Computed values

Formula & Symmetry & System & Theory & Remark & Net p spin on the atom (in its PAW sphere) [electrons] \\
\hline
2H-aluminum nitride & - & vacancy–Sc complex (V(N)–Sc(Al)), charge +2, spin 1/2, about Cs symmetry, nucleus: N with 4 Al at 1.84 to 1.92 Å, 3.65 Å from the atom with the most spin, mean of 2 alike & HSE06 & - & 0.026 \\
alpha-alumina & - & Mg–Hf complex (Mg(Al)–Hf(Al)), charge -1, spin 1/2, about C3 symmetry, nucleus: O with 2 Al at 1.82 Å, 1 Mg at 2.13 Å and 1 Hf at 2.14 Å, 2.14 Å from the atom with the most spin, mean of 3 alike & HSE06 & - & 0.007 \\
monoclinic hafnium oxide & - & Rh substituting for Hf (Rh(Hf)), charge 0, spin 1/2, about C1 symmetry, nucleus: O with 1 Rh at 1.91 Å and 2 Hf at 2.09 to 2.16 Å, 1.91 Å from the atom with the most spin & HSE06 & - & 0.076 \\
quartz-type germanium dioxide & - & Hf–F complex (Hf(Ge)–F(O)), charge 0, spin 1/2, about C1 symmetry, nucleus: O with 2 Ge at 1.74 to 1.75 Å, 3.37 Å from the atom with the most spin & HSE06 & this charge is never the stable one & 0.004 \\
c-boron nitride & - & H–Si complex (H(i)–Si(B)), charge +1, spin 1/2, about C3v symmetry, nucleus: N with 3 B at 1.57 Å and 1 Si at 1.70 Å, 3.32 Å from the atom with the most spin & HSE06 & this charge is never the stable one & 0.003 \\
monoclinic zirconia & - & Hf–Ge complex (Hf(Zr)–Ge(Zr)), charge +1, spin 1/2, about C1 symmetry, nucleus: O with 3 Zr at 2.15 to 2.27 Å and 1 Hf at 2.26 Å, 2.52 Å from the atom with the most spin & HSE06 & - & 0.019 \\
ordered Hf0.5Zr0.5O2 & Pc, no. 7 & Mn substituting for Hf (Mn(Hf)), polar orthorhombic phase, Hf and Zr in alternate (001) planes, charge 0, spin 3/2, about C1 symmetry, nucleus: O with 1 Mn at 1.90 Å, 1 Hf at 2.07 Å and 1 Zr at 2.21 Å, 1.9 Å from the atom with the most spin & HSE06 & - & -0.038 \\
β-gallium oxide & - & Ga–Mg complex (Ga(i)–Mg(Ga)), charge +1, spin 1/2, on the Ga site with 6 O at a mean 2.00 Å, about C1 symmetry, nucleus: O with 4 Ga at 1.90 to 2.11 Å, 1.91 Å from the atom with the most spin & HSE06 & this charge is never the stable one & 0.046 \\
hexagonal lanthanum oxide & - & Si–Ge complex (Si(La)–Ge(La)), charge +1, spin 1/2, about C1 symmetry, nucleus: O with 5 La at 2.42 to 2.81 Å, 3.3 Å from the atom with the most spin, mean of 2 alike & HSE06 & this charge is never the stable one & 0.020 \\
wurtzite zinc oxide & - & N–Ga complex (N(O)–Ga(Zn)), charge +1, spin 1/2, about Cs symmetry, nucleus: O with 4 Zn at 1.97 to 1.99 Å, 3.13 Å from the atom with the most spin, mean of 2 alike & HSE06 & - & 0.034 \\